Relaxed structures from a DFT study of these cases:
- N on O's site with added F near the interface of amorphous HfO2 on amorphous In2O3
- N on O's site near the interface of amorphous HfO2 on amorphous In2O3

They can include metastable forms and reference structures, such as a clean host or a free molecule. Learned potentials proposed many of the starting structures, and made any amorphous part.

A periodic cell (FHf40In52NO157), relaxed in r2SCAN:
251
Lattice="11 0 0 0 11 0 0 0 26.2338" pbc="T T T"
O 10.886 9.424 0.009
Hf 5.273 5.433 0.127
O 10.975 4.433 0.208
O 9.504 7.156 0.336
Hf 7.749 8.164 0.263
O 5.797 9.466 0.272
O 1.08 0.77 0.537
In 9.779 0.165 0.593
O 7.68 0.843 0.7
O 3.709 6.498 0.664
In 1.623 5.635 0.817
O 2.716 3.628 0.976
O 2.696 9.576 1.172
In 0.696 2.796 1.335
In 5.73 0.361 1.41
In 4.353 8.337 1.455
O 3.765 1.219 1.59
O 8.705 9.471 1.645
O 9.881 1.863 1.87
In 7.956 2.848 1.937
O 5.566 4.781 1.974
O 6.647 7.61 1.968
In 10.67 8.43 1.962
O 1.205 7.091 2.379
In 2.13 0.125 2.48
O 6.077 2.137 2.544
In 4.197 3.142 2.594
O 0.804 4.508 2.668
O 8.318 4.709 3.042
O 0.267 10.135 3.206
O 1.273 1.862 3.31
In 6.629 6.023 3.322
O 5.721 10.276 3.309
In 7.54 9.118 3.389
O 4.214 7.718 3.477
In 10.243 5.504 3.603
O 9.583 7.575 3.631
In 10.216 1.347 3.966
O 8.222 1.988 3.954
In 2.469 6.596 3.964
O 3.382 4.615 4.067
O 4.294 2.13 4.535
In 1.499 3.594 4.509
In 6.383 1.006 4.57
O 2.751 10.628 4.573
O 6.965 7.617 4.81
O 8.129 10.478 4.848
O 10.345 3.398 4.864
In 4.384 9.234 4.97
O 0.915 5.659 5.141
In 8.193 3.734 5.174
O 6.363 5.08 5.18
In 0.938 9.699 5.194
O 2.402 8.091 5.526
O 9.134 5.611 5.647
In 4.745 3.872 5.67
In 9.059 7.665 5.68
O 10.728 0.476 5.813
O 6.659 2.574 6.025
In 3.3 1.065 6.122
O 5.164 10.89 6.177
O 1.828 2.71 6.415
In 6.108 6.697 6.615
O 10.676 8.813 6.613
In 10.783 4.912 6.791
In 8.967 10.528 6.758
O 4.266 5.507 6.988
O 4.785 8.33 6.971
O 7.992 8.623 7.197
In 2.923 7.058 7.275
O 4.252 2.63 7.358
In 0.352 1.62 7.57
O 2.043 0.002 7.66
O 10.016 3.219 7.721
O 7.54 0.467 8.017
In 6.198 2.075 8.014
O 1.549 5.362 7.994
In 5.793 9.896 8.165
In 2.849 3.769 8.4
O 9.691 5.987 8.387
O 10.179 0.009 8.54
O 6.664 6.583 8.59
In 0.593 9.46 8.617
O 7.063 3.755 8.751
O 1.995 7.895 8.907
In 8.401 7.643 9.034
O 5.033 0.713 9.152
O 1.546 2.262 9.321
In 9.003 4.108 9.386
In 2.9 0.553 9.604
In 0.538 6.337 9.627
O 7.24 9.437 9.719
In 5.911 5.116 9.857
O 10.335 8.159 9.877
In 8.546 0.292 9.973
O 4.065 4.226 9.988
O 4.456 9.472 10.154
O 9.425 2.236 10.469
O 1.544 10.095 10.464
O 10.586 4.811 10.659
O 4.731 6.688 10.897
In 2.887 8.289 10.959
In 0.367 2.825 11.076
O 7.867 7.327 11.234
In 6.005 8.361 11.209
O 7.467 4.545 11.344
In 5.313 0.343 11.352
O 1.709 6.561 11.444
O 7.232 1.118 11.505
O 3.523 1.254 11.47
O 9.471 10.352 11.714
O 1.916 3.937 11.937
In 3.542 5.224 11.87
In 9.653 8.235 11.879
In 8.245 2.786 12.338
In 0.619 10.518 12.316
O 6.139 9.904 12.611
O 0.896 1.49 12.735
O 10.166 3.553 12.944
In 0.351 5.304 12.855
In 7.706 5.942 12.87
O 4.551 3.701 13.03
In 2.906 2.396 13.14
N 3.297 8.714 13.063
O 2.682 9.994 13.095
F 5.883 7.344 13.182
O 9.633 6.622 13.26
O 0.102 8.772 13.262
In 7.949 10.69 13.29
O 9.046 1.419 13.913
O 6.992 3.091 14.063
O 3.917 5.888 14.181
O 1.45 3.71 14.437
Hf 10.95 2.36 14.571
O 8.699 9.112 14.64
O 3.642 1.134 14.675
O 6.916 5.583 14.707
O 0.752 6.27 14.723
Hf 4.437 7.888 14.731
Hf 5.359 4.134 14.818
Hf 10.508 7.944 15.047
O 6.875 0.278 15.138
In 2.203 10.538 15.067
O 0.364 0.394 15.19
Hf 2.364 5.333 15.523
Hf 7.888 2.106 15.63
O 9.569 3.455 15.633
O 6.172 8.177 15.693
O 1.265 8.701 15.658
O 3.927 9.654 15.844
O 3.562 3.703 15.933
Hf 4.941 0.532 16.126
O 5.88 2.506 16.307
O 9.225 6.393 16.27
O 3.308 7.077 16.32
Hf 8.047 9.919 16.427
Hf 7.146 6.663 16.473
O 9.06 0.687 16.582
O 0.781 2.305 16.667
O 5.629 5.263 16.745
O 10.045 9.266 16.886
Hf 9.379 4.595 17.271
Hf 0.019 0.573 17.36
O 1.735 4.934 17.399
Hf 2.182 8.327 17.416
O 6.197 10.497 17.416
O 7.998 3.128 17.518
O 3.642 1.004 17.596
Hf 2.519 2.947 17.613
O 7.79 8.236 17.734
O 1.573 10.272 17.76
Hf 6.199 3.89 18.019
O 0.602 7.34 18.166
O 7.629 5.501 18.28
O 4.362 3.284 18.544
O 10.578 4.319 18.794
Hf 9.84 8.482 18.782
O 8.437 10.228 18.809
O 10.034 1.404 19.017
O 1.469 1.471 18.973
Hf 6.529 9.52 19.094
O 3.129 8.863 19.208
Hf 2.904 10.988 19.336
Hf 1.184 5.66 19.396
O 5.801 7.684 19.423
O 2.088 3.717 19.617
O 3.129 6.109 19.62
O 9.025 7.063 19.924
O 4.939 10.58 19.872
Hf 0.205 2.756 20.097
O 6.079 4.354 20.11
O 10.497 9.723 20.208
Hf 7.106 6.27 20.261
Hf 8.894 0.458 20.395
Hf 4.045 3.498 20.494
O 7.164 1.651 20.564
Hf 3.999 7.507 20.576
O 0.514 7.242 20.718
O 3.642 1.532 20.782
O 7.141 10.085 21.046
O 0.273 4.763 21.188
O 1.927 10.558 21.205
O 9.545 2.335 21.309
O 8.407 4.994 21.314
Hf 5.592 0.617 21.51
O 5.46 6.536 21.635
Hf 0.826 8.937 21.749
Hf 7.42 3.338 21.803
O 3.174 4.574 21.939
Hf 9.865 6.399 21.855
O 1.061 2.29 21.959
O 7.782 7.461 22.007
O 5.348 2.707 22.141
O 2.764 7.854 22.134
O 9.303 10.959 22.327
O 9.994 8.386 22.662
O 4.242 10.749 22.708
Hf 2.455 0.903 22.784
Hf 8.017 9.42 22.872
Hf 1.291 4.296 23.002
Hf 10.215 1.604 23.233
O 6.467 4.631 23.233
O 0.479 6.257 23.323
O 6.76 0.17 23.486
O 8.196 2.627 23.468
Hf 4.417 4.25 23.55
Hf 6.597 6.634 23.493
O 6.173 8.665 23.703
O 0.797 0.405 23.782
O 2.947 2.681 23.781
O 10.709 3.475 23.916
O 8.979 6.193 23.93
O 1.145 8.84 23.871
Hf 2.619 7.166 24.121
O 4.653 6.236 24.217
O 2.524 5.103 24.409
Hf 5.025 10.183 24.535
Hf 10.447 7.74 24.734
O 3.126 0.297 24.834
O 8.593 8.947 24.808
O 9.327 0.973 24.969
O 3.525 8.785 24.976
Hf 7.389 1.645 25.056
In 9.364 4.55 25.187
O 5.447 1.025 25.534
O 4.915 3.71 25.457
Hf 1.774 9.984 25.566
O 6.805 6.535 25.654
O 1.244 7.205 25.69
In 3.47 2.113 25.855
O 7.842 3.458 26.101

A periodic cell (FHf40In52NO157, charge +4), relaxed in r2SCAN:
251
Lattice="11 0 0 0 11 0 0 0 26.2338" pbc="T T T"
O 10.823 9.462 0.004
Hf 5.207 5.468 0.114
O 10.891 4.458 0.231
O 9.428 7.183 0.296
Hf 7.681 8.206 0.274
O 5.715 9.51 0.281
O 0.999 0.819 0.533
In 9.697 0.198 0.576
O 3.613 6.533 0.577
O 7.606 0.909 0.705
In 1.542 5.664 0.812
O 2.655 3.68 0.939
O 2.624 9.663 1.145
In 0.635 2.82 1.329
In 5.659 0.406 1.386
In 4.224 8.364 1.37
O 3.712 1.286 1.589
O 8.664 9.518 1.623
O 9.831 1.873 1.897
In 7.922 2.816 1.939
O 5.458 4.854 1.975
O 6.626 7.62 1.972
In 10.624 8.443 1.954
O 1.216 7.155 2.331
In 2.104 0.161 2.498
O 6.012 2.218 2.547
In 4.112 3.218 2.569
O 0.779 4.528 2.663
O 8.213 4.62 3.096
O 0.269 10.139 3.22
O 1.23 1.883 3.311
In 6.564 6.041 3.334
In 7.478 9.132 3.333
O 5.749 10.348 3.309
O 4.142 7.752 3.393
O 9.507 7.44 3.48
In 10.168 5.45 3.582
In 2.411 6.604 3.932
In 10.212 1.273 3.951
O 8.176 1.75 4.037
O 3.337 4.643 4.078
In 6.173 1.144 4.462
O 4.191 2.165 4.533
In 1.454 3.605 4.508
O 2.754 10.618 4.592
O 10.264 3.398 4.835
O 6.825 7.665 4.812
In 4.387 9.197 4.907
O 8.681 9.864 4.85
In 8.152 3.703 5.143
O 0.848 5.658 5.107
O 6.32 5.1 5.206
In 0.932 9.66 5.193
In 8.994 7.78 5.524
O 2.408 8.073 5.521
In 4.687 3.894 5.675
O 9.04 5.681 5.673
O 10.815 0.492 5.825
O 6.572 2.613 5.961
O 5.237 10.893 6.049
In 3.287 1.043 6.132
O 1.86 2.738 6.409
In 10.711 4.93 6.746
In 6.104 6.66 6.656
O 10.696 8.78 6.677
In 9.135 10.494 6.764
O 4.81 8.324 6.94
O 4.242 5.496 7.016
In 2.914 7.072 7.278
O 7.926 8.565 7.289
O 4.261 2.591 7.409
In 0.411 1.613 7.56
O 10.068 3.179 7.7
O 2.076 10.977 7.679
In 6.085 9.843 7.811
O 7.654 0.424 7.931
In 6.217 1.949 7.896
O 1.518 5.399 7.91
In 2.844 3.826 8.328
O 9.681 5.842 8.435
O 7.095 3.647 8.623
In 0.671 9.425 8.649
O 10.26 10.958 8.571
O 6.513 6.638 8.782
O 5.029 0.42 8.923
In 8.533 7.471 8.964
O 2.073 7.892 8.973
O 1.648 2.245 9.274
In 9.058 3.951 9.39
In 2.926 0.548 9.597
In 0.611 6.265 9.611
O 7.08 9.589 9.786
O 3.946 4.593 9.899
In 5.967 4.824 9.865
O 10.404 8.083 9.862
In 8.714 0.107 10.04
O 9.458 2.057 10.434
O 4.448 9.175 10.528
O 10.733 4.66 10.586
In 6.034 7.887 10.633
O 1.527 10.165 10.565
In 5.577 10.979 10.948
In 0.462 2.666 11.001
O 7.989 7.247 11.086
O 7.653 4.259 11.178
In 2.639 8.455 11.173
O 3.904 1.101 11.364
O 1.733 6.583 11.453
O 5.508 6.105 11.571
O 7.324 0.783 11.7
O 2.032 3.833 11.841
O 9.626 10.166 11.823
In 3.52 5.291 11.925
In 9.758 8.019 11.898
In 8.328 2.594 12.293
O 1.144 1.375 12.586
In 7.59 5.742 12.643
O 6.657 9.283 12.582
In 0.786 10.311 12.729
O 10.271 3.275 12.788
In 0.328 5.087 12.78
In 3.112 2.268 12.93
O 9.598 6.248 13.036
O 4.5 3.833 13.166
O 4.971 8.26 13.213
O 2.612 9.198 13.174
In 8.251 10.591 13.426
O 10.99 8.482 13.476
N 5.863 9.016 13.566
O 3.111 6.251 13.906
O 9.144 1.38 13.951
O 7.182 3.197 14.033
O 1.366 3.743 14.306
Hf 0.082 2.125 14.38
O 6.687 5.772 14.477
O 3.722 1.145 14.614
O 0.436 0.072 14.701
Hf 5.499 4.07 14.85
Hf 3.375 8.109 14.783
O 8.655 9.058 14.875
O 6.988 0.302 15.124
O 0.276 6.053 15.296
Hf 10.51 7.988 15.35
O 9.882 3.36 15.502
Hf 2.204 5.205 15.457
Hf 8.069 2.28 15.65
F 5.322 7.675 15.626
O 1.491 8.64 15.729
In 2.219 10.938 15.709
O 3.953 9.776 15.926
O 3.492 3.739 15.959
Hf 5.073 0.605 16.09
O 6.007 2.535 16.298
O 9.017 6.559 16.33
O 1.026 1.786 16.441
Hf 6.959 6.695 16.43
O 3.045 6.864 16.469
O 9.175 0.845 16.629
O 5.564 5.165 16.602
Hf 8.084 10.092 16.574
Hf 10.074 4.852 16.777
O 8.129 3.754 17.147
O 10.082 9.37 17.066
O 1.256 4.601 17.217
O 7.159 8.457 17.386
O 3.54 1.013 17.489
O 6.298 10.875 17.518
Hf 10.935 0.524 17.638
Hf 2.543 2.921 17.606
Hf 2.179 8.135 17.717
O 1.546 10.197 17.839
Hf 6.295 4.016 18.027
O 0.406 7.233 18.045
O 7.072 5.887 18.341
O 4.372 3.326 18.499
O 10.377 4.41 18.784
O 8.425 10.13 18.84
O 1.349 1.526 18.976
Hf 9.966 8.528 19.026
O 9.9 1.493 19.057
Hf 6.414 9.621 19.096
O 2.808 6.47 19.232
Hf 2.864 0.049 19.416
Hf 0.964 5.642 19.397
O 3.092 8.982 19.372
O 2.046 3.824 19.545
O 5.611 7.881 19.593
O 4.891 10.768 19.825
O 8.76 7.299 19.899
Hf 0.07 2.862 20.097
O 6.031 4.372 20.141
Hf 6.921 6.375 20.305
O 10.526 9.948 20.267
Hf 8.767 0.519 20.449
O 7.091 1.743 20.546
Hf 4.023 3.519 20.465
O 0.272 7.429 20.568
Hf 3.834 7.463 20.605
O 3.528 1.605 20.794
O 7.069 10.181 21.031
O 0.181 4.866 21.155
O 1.878 10.631 21.238
O 9.444 2.428 21.316
O 8.327 5.113 21.275
Hf 5.534 0.705 21.543
O 5.298 6.546 21.664
Hf 7.362 3.441 21.792
O 3.134 4.734 21.797
Hf 0.777 9.035 21.824
O 0.968 2.398 21.924
Hf 9.707 6.525 21.888
O 5.275 2.775 22.131
O 7.667 7.553 22.063
O 2.597 7.886 22.12
O 9.187 0.064 22.352
O 9.897 8.504 22.657
O 4.157 10.826 22.698
Hf 2.38 1.014 22.781
Hf 7.91 9.508 22.912
Hf 1.21 4.383 22.959
Hf 10.126 1.712 23.248
O 6.402 4.722 23.209
O 0.381 6.373 23.238
O 6.665 0.26 23.468
O 8.115 2.716 23.472
Hf 4.338 4.372 23.486
Hf 6.511 6.712 23.539
O 2.872 2.81 23.702
O 6.073 8.751 23.714
O 0.709 0.498 23.757
O 10.635 3.598 23.892
O 8.899 6.271 23.925
O 1.069 8.93 23.897
O 4.575 6.324 24.228
Hf 2.535 7.247 24.163
O 2.453 5.189 24.326
Hf 4.937 10.265 24.53
Hf 10.362 7.822 24.739
O 3.043 0.421 24.809
O 8.507 9.029 24.822
O 9.25 1.071 24.98
O 3.435 8.886 24.986
Hf 7.313 1.75 25.06
In 9.288 4.645 25.217
O 4.857 3.777 25.384
O 5.38 1.091 25.537
Hf 1.686 10.118 25.571
O 6.736 6.581 25.655
O 1.135 7.201 25.661
In 3.434 2.209 25.824
O 7.768 3.531 26.122

A periodic cell (FHf40In52NO157, charge +2), relaxed in r2SCAN:
251
Lattice="11 0 0 0 11 0 0 0 26.2338" pbc="T T T"
Hf 5.203 5.47 0.114
O 10.922 4.447 0.2
O 5.722 9.505 0.247
O 9.417 7.149 0.265
Hf 7.68 8.198 0.276
O 0.999 0.807 0.509
O 3.615 6.554 0.535
In 9.701 0.189 0.571
O 7.608 0.894 0.69
In 1.548 5.667 0.832
O 2.662 3.684 0.927
O 2.648 9.658 1.132
In 0.643 2.815 1.329
In 5.657 0.402 1.376
In 4.253 8.358 1.4
O 3.705 1.279 1.567
O 8.665 9.499 1.607
O 9.834 1.869 1.871
In 7.922 2.808 1.949
O 6.595 7.614 1.944
O 5.444 4.857 1.965
In 10.632 8.443 1.975
O 1.246 7.175 2.323
In 2.12 0.148 2.509
O 6.001 2.214 2.516
In 4.105 3.21 2.574
O 0.774 4.535 2.646
O 8.199 4.619 3.079
O 0.268 10.146 3.201
O 1.235 1.883 3.282
In 6.551 6.04 3.337
In 7.474 9.131 3.334
O 5.742 10.338 3.269
O 4.154 7.721 3.4
O 9.501 7.426 3.461
In 10.152 5.429 3.591
In 10.204 1.255 3.94
O 8.164 1.745 3.997
In 2.406 6.596 3.953
O 3.328 4.632 4.071
In 6.168 1.131 4.453
O 4.195 2.154 4.519
In 1.444 3.594 4.507
O 2.757 10.605 4.569
O 10.255 3.373 4.789
O 6.834 7.658 4.794
O 8.694 9.868 4.829
In 4.378 9.173 4.92
O 0.834 5.644 5.096
In 8.152 3.692 5.152
O 6.318 5.088 5.198
In 0.931 9.658 5.199
In 8.998 7.774 5.522
O 2.404 8.067 5.527
In 4.684 3.884 5.677
O 9.044 5.663 5.66
O 10.817 0.488 5.811
O 6.576 2.594 5.954
O 5.241 10.876 6.027
In 3.293 1.029 6.133
O 1.864 2.73 6.398
In 6.113 6.645 6.667
O 10.683 8.768 6.676
In 10.716 4.948 6.759
In 9.135 10.49 6.762
O 4.812 8.309 6.94
O 4.244 5.477 7.03
In 2.935 7.082 7.301
O 7.913 8.568 7.28
O 4.265 2.582 7.404
In 0.413 1.611 7.553
O 10.061 3.181 7.676
O 2.077 10.964 7.669
In 6.091 9.842 7.804
O 7.663 0.428 7.938
In 6.225 1.953 7.903
O 1.52 5.406 7.912
In 2.854 3.832 8.322
O 9.681 5.848 8.442
O 7.101 3.663 8.611
In 0.681 9.422 8.646
O 10.275 10.963 8.569
O 6.514 6.641 8.8
O 5.026 0.412 8.915
In 8.535 7.487 8.963
O 2.091 7.89 9.014
O 1.653 2.246 9.27
In 9.059 3.949 9.378
In 2.932 0.542 9.591
In 0.613 6.272 9.612
O 7.085 9.6 9.803
O 3.942 4.601 9.911
In 5.966 4.825 9.863
O 10.41 8.087 9.873
In 8.723 0.102 10.033
O 9.458 2.056 10.439
O 10.742 4.65 10.578
In 6.024 7.885 10.622
O 4.45 9.191 10.582
O 1.522 10.175 10.589
In 5.592 10.991 10.936
In 0.47 2.652 10.992
O 7.989 7.258 11.099
O 7.652 4.26 11.186
In 2.634 8.457 11.187
O 3.919 1.121 11.36
O 1.7 6.579 11.495
O 5.516 6.101 11.593
O 7.33 0.781 11.745
O 2.038 3.823 11.85
O 9.637 10.169 11.845
In 3.516 5.303 11.918
In 9.768 8.012 11.9
In 8.327 2.599 12.289
O 1.147 1.383 12.613
In 7.579 5.761 12.636
O 6.678 9.252 12.616
In 0.323 5.092 12.737
In 0.767 10.317 12.722
O 10.27 3.274 12.79
In 3.127 2.265 12.914
O 9.593 6.247 13.064
O 4.487 3.849 13.19
O 4.971 8.262 13.239
O 2.6 9.218 13.211
In 8.25 10.6 13.426
O 10.982 8.485 13.5
N 5.862 9.031 13.585
O 3.115 6.262 13.926
O 9.14 1.391 13.975
O 7.174 3.199 14.047
O 1.342 3.776 14.318
Hf 0.077 2.139 14.374
O 6.692 5.777 14.495
O 3.722 1.151 14.625
O 0.411 0.077 14.718
Hf 3.374 8.116 14.784
Hf 5.503 4.083 14.853
O 8.648 9.069 14.895
O 6.985 0.313 15.142
O 0.274 6.073 15.354
Hf 10.505 7.996 15.357
O 9.88 3.368 15.518
Hf 2.196 5.214 15.456
F 5.323 7.689 15.648
Hf 8.065 2.287 15.654
O 1.486 8.649 15.743
In 2.216 10.932 15.675
O 3.484 3.748 15.969
O 3.945 9.781 15.955
Hf 5.069 0.611 16.099
O 5.999 2.541 16.313
O 9.007 6.566 16.347
O 1.04 1.797 16.438
Hf 6.954 6.699 16.434
O 3.046 6.874 16.482
O 9.167 0.853 16.647
O 5.555 5.173 16.615
Hf 8.082 10.102 16.581
Hf 10.079 4.865 16.78
O 10.085 9.385 17.079
O 8.123 3.758 17.158
O 1.26 4.612 17.236
O 7.161 8.463 17.396
O 3.547 1.022 17.507
O 6.293 10.88 17.53
Hf 10.944 0.532 17.621
Hf 2.544 2.927 17.605
Hf 2.179 8.147 17.715
O 1.546 10.207 17.845
Hf 6.291 4.018 18.028
O 0.41 7.243 18.061
O 7.071 5.89 18.346
O 4.37 3.333 18.504
O 10.376 4.412 18.788
O 8.424 10.131 18.848
O 1.349 1.531 18.975
Hf 9.97 8.535 19.032
O 9.908 1.487 19.057
Hf 6.414 9.623 19.098
O 2.813 6.468 19.243
Hf 2.867 0.054 19.409
Hf 0.969 5.644 19.396
O 3.098 8.986 19.37
O 2.046 3.825 19.55
O 5.611 7.882 19.592
O 4.891 10.767 19.831
O 8.765 7.299 19.896
Hf 0.072 2.864 20.093
O 6.032 4.371 20.144
Hf 6.923 6.375 20.304
O 10.519 9.949 20.282
Hf 8.769 0.519 20.446
O 7.09 1.742 20.538
Hf 4.022 3.518 20.467
O 0.275 7.433 20.576
Hf 3.835 7.469 20.607
O 3.524 1.607 20.793
O 7.069 10.181 21.03
O 0.184 4.87 21.153
O 1.878 10.629 21.231
O 9.443 2.431 21.308
O 8.332 5.111 21.266
Hf 5.537 0.702 21.548
O 5.299 6.545 21.654
Hf 7.362 3.439 21.784
O 3.134 4.734 21.795
Hf 0.779 9.037 21.832
O 0.968 2.404 21.918
Hf 9.708 6.524 21.887
O 5.275 2.77 22.129
O 7.669 7.551 22.054
O 2.597 7.885 22.122
O 9.18 0.067 22.349
O 9.896 8.504 22.657
O 4.154 10.825 22.689
Hf 2.378 1.011 22.777
Hf 7.908 9.507 22.91
Hf 1.206 4.381 22.96
Hf 10.12 1.715 23.244
O 6.402 4.722 23.192
O 0.378 6.37 23.237
O 6.663 0.252 23.459
O 8.102 2.697 23.456
Hf 4.338 4.371 23.484
Hf 6.513 6.711 23.535
O 0.7 0.495 23.731
O 2.869 2.808 23.696
O 6.066 8.748 23.688
O 10.616 3.606 23.876
O 8.893 6.266 23.907
O 1.071 8.928 23.899
O 4.576 6.323 24.206
Hf 2.538 7.244 24.172
O 2.457 5.184 24.317
Hf 4.937 10.258 24.528
Hf 10.363 7.822 24.739
O 3.038 0.418 24.797
O 8.498 9.022 24.815
O 9.252 1.068 24.971
O 3.437 8.888 24.964
Hf 7.314 1.754 25.065
In 9.294 4.672 25.239
O 4.861 3.779 25.374
O 5.379 1.094 25.52
O 6.736 6.571 25.639
Hf 1.693 10.112 25.586
O 1.133 7.192 25.657
In 3.434 2.205 25.822
O 7.777 3.527 26.112
O 10.821 9.444 26.23

A periodic cell (FHf40In52NO157, charge +3, net moment 1 μB), relaxed in r2SCAN:
251
Lattice="11 0 0 0 11 0 0 0 26.2338" pbc="T T T"
Hf 5.265 5.425 0.136
O 10.977 4.444 0.209
O 9.507 7.163 0.33
Hf 7.751 8.164 0.268
O 5.795 9.472 0.275
O 1.073 0.785 0.545
In 9.779 0.184 0.614
O 7.672 0.865 0.726
O 3.701 6.496 0.667
In 1.615 5.646 0.797
O 2.71 3.644 0.984
O 2.683 9.591 1.176
In 0.693 2.817 1.343
In 5.723 0.37 1.418
In 4.337 8.348 1.425
O 3.764 1.234 1.595
O 8.702 9.488 1.638
O 9.876 1.896 1.876
In 7.948 2.872 1.949
O 5.566 4.786 1.983
O 6.666 7.625 1.976
In 10.657 8.454 1.951
O 1.179 7.105 2.349
In 2.121 0.15 2.476
O 6.075 2.145 2.566
In 4.192 3.15 2.595
O 0.787 4.54 2.689
O 8.302 4.741 3.072
O 0.25 10.171 3.188
O 1.269 1.892 3.318
In 6.591 6.054 3.333
O 5.71 10.29 3.32
In 7.534 9.138 3.38
O 4.232 7.712 3.453
In 10.237 5.559 3.611
O 9.588 7.624 3.652
In 2.469 6.599 3.887
In 10.222 1.391 3.967
O 8.232 2.016 3.967
O 3.387 4.631 4.06
O 4.286 2.135 4.541
In 1.5 3.625 4.511
In 6.385 1.031 4.558
O 2.733 10.654 4.588
O 6.941 7.652 4.828
O 8.122 10.493 4.85
O 10.344 3.444 4.922
In 4.372 9.253 4.932
In 8.175 3.781 5.152
O 6.328 5.122 5.205
O 0.957 5.695 5.178
In 0.9 9.712 5.157
O 2.366 8.122 5.429
In 4.735 3.873 5.661
O 9.122 5.662 5.651
In 9.001 7.715 5.687
O 10.737 0.517 5.815
O 6.656 2.607 6.017
In 3.292 1.077 6.126
O 5.17 10.905 6.171
O 1.847 2.741 6.41
In 6.045 6.711 6.626
O 10.622 8.872 6.607
In 8.98 10.583 6.74
In 10.753 4.913 6.768
O 4.729 8.336 6.939
O 4.199 5.478 7.026
In 2.796 7.001 7.111
O 7.931 8.697 7.221
O 4.253 2.636 7.366
In 0.37 1.674 7.554
O 2.022 0.044 7.708
O 10.037 3.255 7.787
O 7.548 0.502 8.017
In 6.189 2.089 7.993
O 1.501 5.37 8.006
In 5.862 9.912 8.051
In 2.891 3.84 8.377
O 9.635 6.008 8.396
O 10.17 0.084 8.553
O 6.613 6.62 8.609
In 0.555 9.538 8.606
O 1.913 7.935 8.728
O 7.021 3.764 8.784
In 8.358 7.678 9.03
O 5.012 0.695 9.127
O 1.586 2.335 9.305
In 8.958 4.155 9.386
In 2.856 0.59 9.642
In 0.485 6.376 9.587
O 7.183 9.487 9.733
O 10.303 8.203 9.829
In 5.881 5.138 9.872
In 8.553 0.338 9.967
O 4.036 4.269 10.044
O 4.414 9.51 10.234
O 9.401 2.303 10.478
O 1.523 10.086 10.546
In 2.872 8.251 10.603
O 10.54 4.912 10.713
O 4.695 6.763 10.915
In 0.384 2.949 10.97
In 6.008 8.392 11.213
In 5.352 0.399 11.257
O 7.862 7.377 11.266
O 7.433 4.59 11.371
O 1.759 6.703 11.368
O 7.258 1.104 11.541
O 3.515 1.174 11.54
O 9.412 10.319 11.729
In 9.715 8.215 11.843
In 3.545 5.296 11.933
O 1.881 4.082 12
In 8.251 2.82 12.328
In 0.465 10.63 12.403
O 0.909 1.625 12.486
O 6.008 9.947 12.634
In 0.29 5.302 12.871
In 7.694 5.992 12.891
O 10.136 3.566 12.997
In 2.888 2.409 13.137
O 4.54 3.709 13.07
N 3.582 8.992 13.072
O 0.248 8.702 13.166
O 2.899 9.916 13.165
O 9.637 6.656 13.276
F 5.821 7.444 13.26
In 7.905 10.662 13.281
O 9.038 1.391 13.868
O 7.056 3.12 14.096
O 3.84 5.945 14.177
O 0.472 0.195 14.48
Hf 10.953 2.222 14.459
O 1.464 3.586 14.495
O 3.636 1.039 14.639
O 6.872 5.631 14.706
O 0.788 6.256 14.699
O 8.779 9.106 14.655
Hf 5.398 4.102 14.84
Hf 4.535 7.814 14.988
Hf 10.627 7.976 14.977
O 6.935 0.237 15.139
Hf 2.344 5.225 15.512
Hf 7.942 2.078 15.621
O 1.384 8.695 15.641
In 2.136 10.786 15.582
O 9.719 3.303 15.721
O 6.228 8.13 15.838
O 3.967 9.621 15.774
O 3.598 3.654 15.941
Hf 5.014 0.502 16.092
O 5.903 2.445 16.28
O 9.271 6.296 16.268
O 3.361 6.964 16.448
Hf 8.123 9.891 16.448
O 9.173 0.655 16.525
O 0.963 1.714 16.499
Hf 7.255 6.586 16.544
O 5.676 5.205 16.754
O 10.155 9.328 16.952
Hf 9.435 4.514 17.278
O 1.624 4.746 17.336
O 6.249 10.473 17.402
O 3.627 0.909 17.524
O 8 3.09 17.488
Hf 2.182 8.225 17.464
Hf 2.527 2.838 17.602
Hf 10.895 0.407 17.655
O 7.902 8.209 17.737
O 1.64 10.22 17.725
Hf 6.207 3.835 18.04
O 0.588 7.231 18.111
O 7.66 5.447 18.307
O 4.352 3.183 18.519
O 10.575 4.257 18.833
Hf 9.894 8.406 18.819
O 8.479 10.242 18.809
O 1.422 1.403 19.006
O 9.966 1.47 19.064
Hf 6.561 9.503 19.099
O 3.105 8.838 19.228
Hf 1.172 5.593 19.406
O 5.811 7.672 19.398
Hf 2.925 10.941 19.388
O 3.101 6.107 19.529
O 2.098 3.661 19.597
O 4.956 10.55 19.86
O 8.981 7.072 19.96
O 6.039 4.336 20.094
O 10.621 9.758 20.079
Hf 0.21 2.739 20.17
Hf 7.088 6.249 20.286
Hf 8.826 0.486 20.445
Hf 4.045 3.46 20.491
O 7.139 1.666 20.567
O 0.465 7.226 20.646
Hf 3.995 7.453 20.559
O 3.647 1.493 20.771
O 7.155 10.092 21.034
O 0.292 4.735 21.19
O 1.946 10.537 21.225
O 8.396 4.975 21.316
O 9.531 2.326 21.354
Hf 5.581 0.599 21.533
O 5.445 6.52 21.625
Hf 0.85 8.902 21.731
Hf 7.407 3.334 21.843
O 3.17 4.559 21.916
Hf 9.845 6.387 21.87
O 1.064 2.268 21.989
O 7.761 7.448 22.027
O 5.33 2.691 22.146
O 2.74 7.818 22.094
O 9.321 10.932 22.317
O 9.996 8.38 22.621
O 4.229 10.731 22.712
Hf 2.45 0.888 22.823
Hf 8.01 9.408 22.886
Hf 1.292 4.284 23.025
O 6.454 4.632 23.228
Hf 10.204 1.588 23.275
O 0.481 6.258 23.298
O 6.748 0.172 23.466
O 8.188 2.629 23.495
Hf 4.406 4.25 23.55
Hf 6.586 6.635 23.521
O 6.165 8.665 23.705
O 0.793 0.404 23.825
O 2.933 2.686 23.787
O 1.149 8.844 23.846
O 10.704 3.468 23.926
O 8.982 6.191 23.932
Hf 2.618 7.171 24.116
O 4.645 6.238 24.211
O 2.523 5.108 24.409
Hf 5.021 10.181 24.546
Hf 10.446 7.748 24.726
O 3.128 0.3 24.842
O 8.593 8.935 24.796
O 9.299 0.947 24.978
O 3.519 8.786 24.979
Hf 7.373 1.656 25.084
In 9.36 4.555 25.2
O 5.444 1.022 25.538
O 4.91 3.707 25.454
Hf 1.76 9.991 25.566
O 6.796 6.535 25.663
O 1.241 7.216 25.672
In 3.461 2.12 25.865
O 7.834 3.469 26.112
O 10.876 9.436 26.229
